Simulation summary

monoclinic Nb2O7Te (C2); r2SCAN+D4; ΔE vs. competing phases 48 meV per atom
trigonal ZnYPS (P3m1); DFT (r2SCAN); ΔE vs. competing phases 8 meV per atom
monoclinic molybdenum dioxydifluoride (Cc); DFT (r2SCAN); ΔE vs. competing phases 25 meV per atom
rhombohedral phosphorus(III) bromide (R-3); r2SCAN+D4; ΔE vs. competing phases 13 meV per atom
Ag2InRhF8 (P-1); r2SCAN+rVV10; ΔE vs. competing phases 26 meV per atom
tetragonal strontium dioxide (I4/mmm); r2SCAN+rVV10; ΔE vs. competing phases -113 meV per atom
tetragonal Al2Ru4SiB2 (P4/mmm); DFT (r2SCAN); ΔE vs. competing phases 77 meV per atom; electronic DOS g(E_F) 0.21 per eV per atom
tetragonal NbZr2Si (I-4); DFT (r2SCAN); ΔE vs. competing phases 110 meV per atom; electronic DOS g(E_F) 0.60 per eV per atom
monoclinic MgCa5P4 (P21/m); r2SCAN+rVV10; ΔE vs. competing phases 10 meV per atom
rhombohedral Nb2InS4 (R-3m); r2SCAN+rVV10; ΔE vs. competing phases 47 meV per atom; electronic DOS g(E_F) 0.48 per eV per atom
orthorhombic SnNaI3 (Imm2); r2SCAN+rVV10; ΔE vs. competing phases 26 meV per atom
monoclinic NaHCl2 (C2/m); r2SCAN+rVV10; ΔE vs. competing phases 34 meV per atom
Zr2Pt3AgSb3 (Imm2); r2SCAN+rVV10; ΔE vs. competing phases 27 meV per atom
cubic AlCoLiSi (F-43m); DFT (r2SCAN); ΔE vs. competing phases 64 meV per atom; electronic DOS g(E_F) 0.31 per eV per atom
orthorhombic lead dihydroxide (Fdd2); r2SCAN+rVV10; ΔE vs. competing phases 37 meV per atom
ThTc2Si2 (I4/mmm); DFT (r2SCAN); ΔE vs. competing phases -1 meV per atom; electronic DOS g(E_F) 0.91 per eV per atom
TaHgPbBi (P4/nmm); DFT (r2SCAN); ΔE vs. competing phases 78 meV per atom; electronic DOS g(E_F) 0.60 per eV per atom
monoclinic N2O4Cl2F4 (Pm); r2SCAN+D4; ΔE vs. competing phases 42 meV per atom
Zn3(BO3)2 (C2/c); DFT (r2SCAN); ΔE vs. competing phases 28 meV per atom
Ga2Al4O9 (P-3c1); DFT (r2SCAN); ΔE vs. competing phases 13 meV per atom; cohesive energy 5.92 eV per atom
Sr2SF2 (P-3m1); optB86b-vdW; ΔE vs. competing phases 26 meV per atom
triclinic Ge2SiH (P-1); r2SCAN+rVV10; ΔE vs. competing phases 30 meV per atom
monoclinic AgBa2F7 (C2/m); r2SCAN+rVV10; ΔE vs. competing phases 13 meV per atom
LiBaCl3 (Imma); DFT (r2SCAN); ΔE vs. competing phases 34 meV per atom
CdIn2Se4 (I-42m); r2SCAN+rVV10; ΔE vs. competing phases -23 meV per atom
Sr3MgGe2O8 (C2/c); DFT (r2SCAN); ΔE vs. competing phases 1 meV per atom
tetragonal AuPtTh (I4/mmm); DFT (r2SCAN); ΔE vs. competing phases 28 meV per atom
LiClO4 (Pna21); DFT (r2SCAN); ΔE vs. competing phases 62 meV per atom
Mg2InB3 (P-6m2); DFT (r2SCAN); ΔE vs. competing phases 29 meV per atom; electronic DOS g(E_F) 0.26 per eV per atom
monoclinic ScBaTlBr6 (Pc); r2SCAN+rVV10; ΔE vs. competing phases -5 meV per atom
tetragonal BeCaLi2N2 (P-421m); DFT (r2SCAN); ΔE vs. competing phases 41 meV per atom
orthorhombic BeCsH3 (Immm); r2SCAN+rVV10; ΔE vs. competing phases -2 meV per atom